- Sr4In3AuN4 (I4mm, no. 107): HSE06 hybrid DFT theoretical electronic band gap 0.0 eV
- MnNi2In3 (P4/mmm, no. 123), at 3 GPa: PBEsol+DMFT largest long-lived d-shell local moment in the paramagnetic state 3.074 μ_B, maximum equal-time d-shell moment 3.313 μ_B
- V2CrS4Se2 (P3m1, no. 156), +2.25% (0001) biaxial strain, out-of-plane dimension fixed: HSE06 hybrid DFT (remark: doubtful: the cells may be in different spin or electronic states, so their differences needn't come from the stated change) largest local magnetic moment (spin contribution) 1.223 μ_B
- BaCo2Ge (P63/mmc, no. 194), at 6 GPa: HSE06 hybrid DFT theoretical electronic band gap 0.0 eV
- CSe2 (Cmce), at 0.5 GPa: HSE06+D3 theoretical minimum direct band gap 3.010 eV, shear modulus (VRH average) 2.45 GPa, modulus of elasticity (Hill average) 6.54 GPa, Poisson's ratio (Voigt–Reuss–Hill average) 0.333
- PtTiGeSi (P4mm, no. 99): GGA-PBEsol density of states within about 0.2 eV of the Fermi energy 0.721 states/eV per atom, mean Fermi velocity ⟨v_F⟩ 3.969 10⁵ m/s, shear modulus (VRH average) 47.02 GPa, modulus of elasticity (Hill average) 128.3 GPa, elastic stiffness c11 166.9 GPa, elastic stiffness c12 152.4 GPa
- Zr3NiO (Cmcm, no. 63), ε_[100] = +1%, uniaxial: GGA-PBEsol density of states within about 0.2 eV of the Fermi energy 0.683 states/eV per atom, strain energy E_s 1.086 meV atom⁻¹, uniaxial stress (tension positive) 2.175 GPa
- CuSiF6 (P-31c): PBEsol+DMFT largest long-lived d-shell local moment in the paramagnetic state 0.964 μ_B, maximum equal-time d-shell moment 0.982 μ_B
- La2Mn3ZnSn4 (P-4m2, no. 115): WC (remark: not the ground state) magnetization M 1.0 μB/atom
- Rh2GeAs (Pmc21, no. 26): WC density of states within about 0.2 eV of the Fermi energy 0.197 states/eV per atom
- TiRuAl2 (F-43m, no. 216), +2.25% (111) biaxial strain, out-of-plane dimension fixed: HSE06 hybrid DFT theoretical electronic band gap 0.6 eV
- Au2AlBO4 (I-4): r2SCAN meta-GGA density 9.263 g/cm³, ⟨d_NN⟩ 1.758 Å, a-axis length 4.829 Å, c 7.620 Å, avg. NN distance at the Au site (4 neighbors) 2.447 Å
- TaMoCo4Al2 (P4/mmm, no. 123), under biaxial strain of -0.75% in the (001) plane: MACE-MPA-0 (machine-learned potential) atomic volume 13 Å³/atom
- C10H16O5 (P1), at 0.5 GPa: PET-OMAD-S+D3(BJ) (machine-learned potential) (remark: without LO-TO splitting) highest optical phonon frequency at Γ 3252 1/cm
- Co2Pt3Ni3 (Cm, no. 8): PET-OMat-S (machine-learned potential) ΔH_f 0.0 eV/atom
- Rb2TiBr4I2 (C2/m, no. 12): r2SCAN meta-GGA a-axis length 13.47 Å, unit cell dimension b 7.630 Å, c 7.678 Å, density 4.043 g/cm³, ⟨d_NN⟩ 2.835 Å, angle β between the conventional lattice vectors a and c 124.4 deg